Simulation summary

| Formula | System | Theory | Remark | Harmonic vibrational frequency [cm-1] | Morse estimate of the anharmonic vibrational wave number [cm-1] | Harmonic frequency with H replaced by D [cm-1] |
|---|---|---|---|---|---|---|
| SiO<sub>2</sub>(101) (α-cristobalite, 4.9 single silanols/nm²) | band of the O-H stretch of OH bonded to Si (one mode per cell) at the reacting site after the step O-H* + SiMe3(OMe) → O-SiMe2(OMe)* + CH4, cell covering 1.6 square nanometres | r2SCAN+rVV10 | such values missed their lab check in r2SCAN+rVV10; the product may have lower forms | 3790 | 3600 | 2761 |